Relaxed structures from a DFT study of interstitial H near the interface of Si3N4 on GaN(1-100)

They can include metastable forms and reference structures, such as a clean host or a free molecule. Learned potentials proposed many of the starting structures, and made any amorphous part.

A periodic cell (Ga160H37N300Si100, net moment 1 μB), relaxed in HSE06:
597
Lattice="12.7344 10.3688 0 -12.7344 10.3688 0 -0.7444 -0.0573 24.4299" pbc="T T T"
H 7.716 9.969 0.074
Ga -8.037 12.797 0.445
Ga -4.939 12.976 0.439
N 4.585 4.482 0.492
Ga -1.784 12.818 0.523
Ga 4.679 12.828 0.479
Ga 7.796 12.981 0.477
N 4.571 14.858 0.542
Ga -1.772 2.467 0.557
N -11.287 9.629 0.635
N 1.433 9.613 0.625
Ga 1.483 2.54 0.668
N -5.029 4.621 0.712
N 1.312 4.589 0.695
N -1.883 9.693 0.696
Ga 1.469 12.904 0.661
N -1.9 14.836 0.736
N -5.03 15.003 0.659
N 1.309 14.955 0.703
N -1.891 4.473 0.759
N 10.889 9.718 0.759
Ga -1.889 7.731 0.934
Ga 1.289 7.693 0.914
Ga -8.17 7.755 0.929
Ga 4.563 7.77 0.924
N -7.986 9.697 0.86
N 4.727 9.721 0.892
Ga 1.293 18.071 0.913
Ga -5.011 7.721 0.966
Ga 7.73 7.718 1.002
N -4.956 9.659 0.98
N 7.784 9.663 1.042
Ga -1.879 18.11 0.963
Ga -0.19 10.343 1.521
N -3.39 12.329 1.536
N -0.168 1.94 1.577
Ga 2.975 5.145 1.565
Ga -9.685 10.35 1.646
Ga 12.577 10.355 1.562
N -9.62 12.312 1.602
N -0.187 12.297 1.558
N 3.091 12.317 1.611
N 9.352 12.334 1.559
N -6.468 12.372 1.572
N 6.258 12.374 1.592
Ga 2.962 15.519 1.586
Ga 6.12 5.139 1.665
Ga -3.443 5.15 1.748
Ga -0.274 5.154 1.696
N 2.93 7.096 1.747
Ga -3.372 10.39 1.734
Ga 3.021 10.358 1.657
Ga -3.444 15.514 1.724
Ga -0.285 15.521 1.687
Ga 6.115 15.511 1.695
N -6.621 7.075 1.843
N -0.307 7.11 1.848
N 6.107 7.077 1.839
Ga -6.501 10.433 1.794
Ga 6.224 10.44 1.827
Ga 9.377 10.398 1.774
N 2.927 17.468 1.759
N -3.442 7.086 1.882
N -3.436 17.454 1.897
N -0.298 17.479 1.859
Ga 3.034 2.57 3.447
N 2.981 4.524 3.431
N -0.207 9.727 3.424
Ga -6.545 12.95 3.45
Ga -3.391 12.933 3.439
Ga -0.21 12.918 3.435
N 2.976 14.895 3.449
N -0.189 20.096 3.449
Ga -0.199 2.555 3.45
N -0.235 4.505 3.516
N -9.746 9.71 3.481
N 2.974 9.708 3.484
Ga 3.021 12.942 3.456
Ga 9.347 12.937 3.459
Ga 6.185 12.953 3.468
N -6.598 14.89 3.492
N -3.424 14.874 3.536
N -0.238 14.87 3.509
N 6.133 14.891 3.518
N -3.422 4.507 3.555
Ga 2.944 7.743 3.567
Ga -6.599 7.762 3.624
Ga -0.251 7.769 3.62
Ga 6.132 7.759 3.627
N -6.56 9.725 3.588
N -3.375 9.725 3.552
N 6.167 9.722 3.61
N 9.368 9.723 3.582
Ga -0.241 18.135 3.631
Ga 2.948 18.114 3.575
Ga -3.418 7.762 3.65
Ga 9.322 7.76 3.666
N -1.788 1.936 4.399
N 1.414 1.942 4.375
Ga 1.381 5.149 4.401
Ga 4.544 5.161 4.422
Ga -11.341 10.356 4.397
Ga -8.172 10.358 4.446
Ga -1.77 10.355 4.424
Ga 1.373 10.356 4.387
Ga 10.978 10.356 4.441
N -8.132 12.31 4.409
N -4.968 12.311 4.408
N -1.796 12.304 4.391
N 1.399 12.309 4.373
N 4.592 12.31 4.415
N 7.766 12.31 4.418
Ga 1.374 15.517 4.408
Ga 4.539 15.534 4.438
Ga -5.012 5.164 4.468
Ga -1.817 5.152 4.465
N -8.203 7.118 4.5
N -5.016 7.114 4.531
N -1.827 7.107 4.533
N 1.359 7.106 4.477
N 4.527 7.114 4.493
N 7.716 7.111 4.53
Ga -4.966 10.363 4.473
Ga 4.549 10.358 4.451
Ga 7.768 10.361 4.485
Ga -5.011 15.528 4.455
Ga -1.819 15.516 4.458
N -1.82 17.472 4.539
N 1.365 17.474 4.489
Ga 1.392 2.564 6.239
N 1.382 4.517 6.25
N -11.351 9.706 6.239
N 1.369 9.706 6.229
Ga 1.383 12.934 6.239
Ga -1.795 2.56 6.263
N -5.011 4.521 6.296
N -1.821 4.51 6.297
N 4.554 4.526 6.263
Ga -1.828 7.745 6.345
Ga 1.362 7.746 6.3
Ga -8.191 7.758 6.325
Ga -5.013 7.755 6.346
Ga 4.539 7.756 6.317
Ga 7.723 7.752 6.345
N -8.186 9.714 6.273
N -4.981 9.71 6.286
N -1.785 9.704 6.263
N 4.54 9.713 6.274
N 7.754 9.707 6.293
N 10.96 9.701 6.274
Ga -8.158 12.944 6.261
Ga -4.982 12.94 6.267
Ga -1.8 12.927 6.258
Ga 4.57 12.946 6.265
Ga 7.751 12.942 6.274
N -5.009 14.888 6.285
N -1.82 14.877 6.293
N 1.381 14.886 6.257
N 4.551 14.897 6.277
Ga 1.369 18.114 6.311
Ga -1.82 18.111 6.351
N -0.193 1.921 7.187
Ga -3.421 5.146 7.227
Ga -0.213 5.139 7.193
Ga 2.965 5.156 7.197
Ga 6.139 5.161 7.216
N -6.607 7.119 7.249
N -3.427 7.1 7.247
N -0.224 7.095 7.216
N 2.948 7.11 7.215
N 6.125 7.116 7.238
Ga -12.921 10.335 7.195
Ga -9.778 10.35 7.185
Ga -3.381 10.342 7.176
Ga -0.198 10.336 7.19
Ga 9.358 10.341 7.175
Ga -6.584 10.358 7.17
Ga 2.943 10.352 7.175
Ga 6.146 10.359 7.163
N -9.756 12.305 7.185
N -6.575 12.313 7.208
N -3.388 12.296 7.194
N -0.199 12.291 7.189
N 2.971 12.307 7.185
N 6.155 12.314 7.207
N 9.348 12.296 7.193
Ga -3.419 15.511 7.222
Ga -0.214 15.505 7.199
Ga 2.963 15.527 7.21
Ga 6.137 15.534 7.227
N -3.424 17.465 7.243
N -0.219 17.462 7.224
N 2.954 17.48 7.229
Ga -0.194 2.534 9.048
Ga -3.391 2.555 9.047
N -0.216 4.486 9.027
N 2.974 4.528 9.041
Ga -0.249 7.725 9.041
Ga 2.942 7.755 9.037
N -9.776 9.709 9.015
N -6.587 9.725 8.979
N -3.395 9.682 8.985
N -0.191 9.682 9.023
N 2.946 9.711 9.002
N 6.144 9.725 8.97
N 9.346 9.679 8.98
Ga -9.756 12.948 9.033
Ga 2.974 12.954 9.034
N -0.213 14.855 9.035
Ga -0.24 18.091 9.048
N -0.181 20.048 9.028
N -3.445 4.503 9.064
Ga -3.454 7.727 9.079
Ga -9.785 7.753 9.055
Ga -6.607 7.769 9.082
Ga 6.127 7.768 9.068
Ga -3.391 12.92 9.05
Ga -0.197 12.904 9.052
Ga -6.575 12.958 9.065
Ga 6.157 12.964 9.063
N -6.594 14.902 9.053
N -3.441 14.868 9.06
N 2.977 14.902 9.056
N 6.139 14.907 9.063
Ga -3.448 18.093 9.074
Ga -1.827 5.094 9.947
N -1.848 7.047 9.937
N 1.344 7.09 9.94
Ga -4.984 10.349 9.876
Ga -1.806 10.289 9.912
Ga 10.935 10.289 9.906
Ga -8.171 10.395 9.878
Ga 4.554 10.402 9.853
Ga 7.754 10.353 9.856
N -1.843 17.415 9.937
N -1.79 1.875 9.964
N 1.414 1.903 9.989
Ga 1.37 5.129 9.955
Ga -5.03 5.156 10.043
Ga 4.565 5.169 9.996
N -8.205 7.127 9.991
N -5.045 7.107 10.04
N 4.524 7.122 9.965
N 7.69 7.103 10.022
Ga -11.339 10.316 9.997
Ga 1.387 10.322 9.989
N -1.79 12.245 9.973
N -4.976 12.312 9.995
N 1.413 12.277 9.994
N 7.757 12.315 9.986
N -8.184 12.354 10.005
N 4.547 12.361 10.001
Ga -5.027 15.52 10.032
Ga -1.826 15.461 9.953
Ga 1.373 15.499 9.972
Ga 4.57 15.543 10.02
N 1.35 17.459 9.956
N -4.987 9.682 11.642
N 7.753 9.684 11.617
N 4.592 9.773 11.618
N -1.843 4.396 11.749
Ga 1.28 7.729 11.746
N -1.798 9.583 11.69
N 10.943 9.585 11.684
N -8.129 9.771 11.65
Ga -1.77 2.455 11.822
Ga 1.445 2.514 11.833
N 1.388 4.459 11.774
Ga -1.912 7.64 11.761
Ga -8.259 7.813 11.796
Ga 4.466 7.817 11.76
N 1.416 9.686 11.848
Ga -1.767 12.826 11.833
Ga 1.45 12.89 11.841
Ga 7.79 12.965 11.848
N -1.84 14.767 11.758
N 1.397 14.834 11.796
Ga -1.902 18.01 11.759
Ga 1.29 18.093 11.765
N -5.085 4.547 11.903
N 4.585 4.605 11.857
Ga -5.092 7.759 11.9
Ga 7.646 7.762 11.875
N -11.309 9.682 11.858
Ga -8.183 13.026 11.868
Ga -4.944 12.957 11.858
Ga 4.554 13.038 11.867
N -5.083 14.911 11.893
N 4.599 14.984 11.885
Ga 6.207 10.415 12.494
N -0.314 6.952 12.629
Ga -3.385 10.141 12.623
Ga 9.351 10.148 12.601
Ga -6.519 10.408 12.553
N -6.571 12.332 12.646
N 6.165 12.334 12.625
N -0.31 17.327 12.644
N -0.111 1.844 12.748
Ga -0.247 4.951 12.707
Ga 2.924 5.156 12.748
N 2.84 7.09 12.691
Ga -12.972 10.239 12.746
Ga -0.24 10.244 12.749
Ga 3.121 10.33 12.747
Ga -0.246 15.325 12.726
N -3.469 17.313 12.741
N 2.844 17.458 12.722
Ga -3.411 4.958 12.783
N -3.474 6.938 12.763
Ga -9.609 10.316 12.771
N -3.36 12.1 12.79
N 9.369 12.107 12.777
N -0.103 12.219 12.758
Ga -3.414 15.327 12.791
Ga 2.937 15.524 12.778
N -6.741 7.362 12.942
N 5.99 7.365 12.895
Ga -6.623 5.292 13.046
Ga 6.095 5.285 12.984
N -9.718 12.28 12.973
N 3.028 12.289 12.975
H -6.58 12.515 13.649
H 6.158 12.489 13.633
N -8.903 9.15 14.148
N 3.818 9.161 14.111
H -0.78 9.873 14.139
H -0.77 20.237 14.139
Si 2.652 7.975 14.213
N -3.785 9.188 14.202
N 8.947 9.202 14.182
N -0.323 4.033 14.349
Si -0.313 7.409 14.295
Si -10.078 7.968 14.25
Si 5.431 8.552 14.302
N 6.338 9.974 14.312
Si -0.312 17.785 14.314
N -3.441 3.885 14.364
N 3.129 4.325 14.394
Si -3.47 7.534 14.442
Si -7.29 8.541 14.362
N -6.375 9.958 14.377
N -3.427 14.245 14.371
N -0.319 14.409 14.369
N 3.178 14.69 14.422
Si -3.47 17.912 14.415
Si -3.174 2.195 14.497
Si -0.126 2.371 14.456
Si -3.155 12.554 14.512
Si -0.108 12.749 14.468
N 1.04 8.439 14.607
Si -9.856 13.011 14.639
N 1.045 18.809 14.635
Si 2.913 13.009 14.654
N -6.76 15.329 14.912
N -1.866 7.501 14.96
N 6.015 15.351 14.996
N -1.874 17.88 14.961
N -1.593 1.768 15.113
Si 7.839 10.059 15.124
N -1.571 12.136 15.124
Si -4.865 10.03 15.187
N 1.376 2.123 15.395
N 0.271 6.278 15.419
N 1.402 12.497 15.397
N -4.335 16.674 15.418
N 0.266 16.653 15.438
Si 4.441 4.4 15.49
N -4.324 6.314 15.488
H -1.566 11.216 15.543
H 11.142 11.214 15.529
Si 4.479 14.764 15.537
N -4.153 11.584 15.625
N 8.543 11.613 15.597
N 2.857 7.144 15.674
N 5.538 7.546 15.672
N 2.855 17.505 15.714
Si -0.376 4.814 15.848
N -7.174 7.559 15.759
N -8.494 13.006 15.79
N 4.271 12.992 15.82
Si -3.565 4.679 15.851
Si 6.722 6.269 15.882
H -1.808 7.271 15.943
Si -3.55 15.048 15.857
Si -0.379 15.189 15.874
H -1.828 17.63 15.942
Si -5.986 6.293 16.035
Si 1.259 7.437 16.085
Si 1.25 17.807 16.122
H -5.393 13.846 16.41
H 7.323 13.883 16.447
N -1.971 4.848 16.515
N -5.048 9.033 16.547
N 7.611 9.074 16.47
N -1.971 15.236 16.545
Si -8.551 7.093 16.703
Si 4.188 7.094 16.653
H -6.02 8.775 16.678
H 6.626 8.93 16.651
N -4.488 3.555 16.876
N -10.557 10.448 16.914
N 2.231 10.459 16.894
N -4.482 13.908 16.863
N 4.221 5.345 16.954
N 4.262 15.717 16.994
Si 1.587 1.728 17.142
H 1.568 4.842 17.108
Si 1.624 12.109 17.142
H 1.593 15.195 17.092
N 0.626 4.486 17.23
N 0.654 14.838 17.228
H 9.885 9.871 17.346
Si -4.081 12.235 17.293
Si 8.632 12.243 17.287
Si -8.341 12.587 17.453
Si 4.438 12.564 17.486
N 0.795 8.003 17.57
H -2.839 9.768 17.602
N 0.748 18.366 17.6
N 6.598 6.176 17.675
Si 8.553 9.489 17.811
N -6.13 6.239 17.894
Si -11.741 9.693 17.892
Si 1.036 9.704 17.851
N -0.69 9.925 17.944
Si -4.219 9.458 17.954
N -7.98 10.949 18.012
N -0.731 20.289 17.996
Si -1.882 5.329 18.127
N -8.906 8.078 18.089
N 3.863 8.083 18.056
Si -9.336 9.822 18.099
Si 3.427 9.825 18.094
N 4.805 10.913 18.068
N -9.911 12.873 18.133
Si 5.363 5.054 18.182
N 2.863 12.847 18.152
N -7.135 13.632 18.215
N 5.63 13.627 18.241
Si -1.903 15.71 18.179
N 0.215 1.982 18.277
N -2.659 2.101 18.29
N -1.83 7.022 18.318
N -5.016 11.028 18.302
N 7.733 11.007 18.292
N 0.248 12.342 18.274
N -2.632 12.444 18.279
Si 5.374 15.434 18.255
N -1.87 17.36 18.431
Si -0.65 8.196 18.475
Si -0.704 18.537 18.525
Si -1.257 1.034 18.733
Si 0.356 3.685 18.72
N 8.516 8.083 18.733
Si -1.226 11.396 18.709
Si 0.379 14.05 18.723
H 2.36 6.169 18.884
Si 6.949 7.412 18.885
H 2.336 16.537 18.89
N -3.408 5.123 18.983
N -4.284 8.06 18.961
Si -6.552 10.627 19.01
N -3.411 15.409 18.995
Si 6.242 10.549 19.069
N -1.17 4.206 19.239
N 2.091 9.828 19.229
N -1.146 14.551 19.244
Si -5.886 7.492 19.272
N -10.657 9.834 19.25
Si -2.783 3.508 19.417
Si -3.204 6.831 19.396
Si 3.445 7.001 19.396
N 6.133 8.853 19.418
N -6.706 8.988 19.388
Si -2.745 13.842 19.418
Si 3.425 17.35 19.427
Si -3.399 17.128 19.525
N 4.836 5.883 19.661
N 4.777 16.199 19.715
Si 2.748 2.893 19.848
H -5.141 14.46 19.76
N 1.559 4.175 19.909
H -5.233 4.325 19.893
Si -6.962 13.112 19.892
Si 5.808 13.091 19.903
Si 2.768 13.228 19.869
N 1.585 14.515 19.919
H 5.311 8.707 19.993
N -0.134 8.352 20.082
H -7.4 8.918 20.126
N -0.144 18.736 20.122
N -5.165 16.917 20.276
N -1.663 10.813 20.369
N 11.046 10.839 20.403
Si -11.246 8.92 20.538
Si 1.494 8.918 20.516
N -6.775 11.516 20.498
N 6.03 11.493 20.534
N 4.331 13.6 20.509
N -8.426 13.668 20.477
N -5.73 14.121 20.527
N 6.955 14.184 20.59
H -5.476 15.998 20.553
N -9.902 7.827 20.825
N 2.856 7.845 20.804
H -0.651 3.364 20.948
N -3.261 13.161 20.942
H -0.657 13.702 20.942
N -3.279 2.833 20.952
N -2.756 6.889 21.013
N -5.854 7.229 21.006
N -10.613 12.196 21.003
N 2.121 12.16 21.015
H -1.672 17.163 21.012
N -2.655 17.427 21.022
Si 4.777 4.831 21.066
H 7.391 7.208 21.061
Si 4.8 15.135 21.116
H -2.038 6.191 21.22
Si -0.849 9.49 21.172
Si -0.848 19.895 21.199
H -5.796 6.27 21.306
H -9.966 11.512 21.363
H 2.787 11.516 21.414
Si 1.755 4.996 21.454
Si 1.769 15.33 21.468
Si -2.099 1.73 21.585
N -0.623 2.558 21.561
Si -2.091 12.059 21.568
N -0.625 12.899 21.562
N 3.363 5.257 21.843
N -12.016 9.8 21.818
N 0.707 9.752 21.817
Si -4.707 3.243 21.891
Si -4.687 13.584 21.865
N 3.371 15.557 21.88
Si 0.969 2.336 22.156
Si 0.964 12.682 22.157
Si -6.85 11.376 22.292
Si 5.864 11.443 22.344
N 1.182 6.405 22.358
Si -2.954 7.827 22.39
Si -5.793 8.269 22.444
N 1.182 16.742 22.365
H -1.147 3.924 22.475
Si 2.646 7.467 22.496
N -1.753 9.053 22.535
H -1.153 14.293 22.451
Si 2.628 17.817 22.512
Si -2.913 18.25 22.459
Si 6.974 8.475 22.641
N -4.216 9.034 22.648
N -7.124 15.281 22.615
N -1.699 19.466 22.608
N 1.238 3.937 22.66
N -6.986 9.591 22.678
N 1.233 14.275 22.671
N 5.596 15.216 22.691
N 8.578 9.117 22.798
N 5.752 9.709 22.839
N -4.27 14.991 22.816
N -4.275 4.612 22.864
N -1.265 4.864 22.87
N -5.618 12.478 22.896
N 7.114 12.506 22.932
N -1.256 15.219 22.88
N -10.041 9.177 23.123
N 2.707 9.201 23.119
N -2.584 11.682 23.205
N 10.18 11.737 23.24
N -8.3 11.625 23.302
N 4.379 11.698 23.317
Si 0.349 5.212 23.43
Si 4.1 5.317 23.399
Si -2.893 10.017 23.391
Si -11.507 10.091 23.397
Si 1.218 10.077 23.391
Si 0.35 15.551 23.432
Si 4.088 15.662 23.432
Si -5.728 5.339 23.532
Si -8.543 9.923 23.538
Si 9.916 10.074 23.469
Si -5.714 15.743 23.477
N 1.036 1.404 23.568
Si -2.769 5.166 23.584
Si 4.159 9.997 23.591
N 1.013 11.751 23.569
Si -2.763 15.544 23.557
N -2.843 6.826 23.739
N -8.977 6.924 23.68
N 3.769 6.943 23.672
N -5.836 7.035 23.651
N 6.913 7.075 23.651
N -2.843 17.202 23.768
H 0.019 6.821 24.084
H 0.042 17.215 24.076
H -5.762 9.856 24.425
